Within MEAM (force field), CoFe₈Mn₃ in #155 is found to have a lowest zone-center optical phonon frequency (negative if imaginary) of 84.30 cm-1.